The reaction PH3(g) → PH2* + H* (dissociative adsorption; PH2 goes to the Si rest atom and H to the Si adatom) at an adatom and the nearest rest atom (bare Si and bare Si) on adatom-reconstructed clean Si(111)-2×2 (in-plane supercell area 1.54 nm²) was studied in transition-state theory on HSE06-D3(BJ)//r²SCAN+rVV10 (remark: r2SCAN+rVV10 missed its lab check on barriers; the path was followed in a higher electronic state), where its log₁₀ of the rate of crossing the barrier from the gas, per free site, in s⁻¹, at p = 1 Torr and T = 600 °C equals 4.7, its log₁₀ of the rate of crossing the barrier from the gas, per free site, in s⁻¹, at p = 1 Torr and T = 800 °C equals 4.3 and its log₁₀ of the rate of crossing the barrier from the gas, per free site, in s⁻¹, at p = 1 Torr and T = 1000 °C equals 4.0.
Within transition-state theory on HSE06-D3(BJ)//r²SCAN+rVV10, the etch step (*O)3SiCl + H2O(g) → (*O)3Si(OH) + HCl(g) (H2O replacing Cl) on α-cristobalite SiO2(101) with 4.9 Cl atoms per nm² (1.63 nm² slab cell) (remark: r2SCAN+rVV10 missed its lab check on barriers; a higher saddle may lie on the way) is found to have a log10 of the rate per vacant site in s⁻¹ for barrier crossing from the gas phase, 1 Torr and 25 °C of -8.9, a log10 of the rate per vacant site in s⁻¹ for barrier crossing from the gas phase, 1 Torr and 250 °C of -4.2, a log10 of the rate per vacant site in s⁻¹ for barrier crossing from the gas phase, 1 Torr and 600 °C of -1.6, a base-10 logarithm of the forward rate constant in s⁻¹ at 25 °C, with the adsorbed state as the initial state of -2.0 and a base-10 logarithm of the forward rate constant in s⁻¹ at 250 °C, with the adsorbed state as the initial state of 3.7.